[DFT (PBEsol)] CaMg3Cu3 (P6_3/m): heat of formation = 0.0 eV atom⁻¹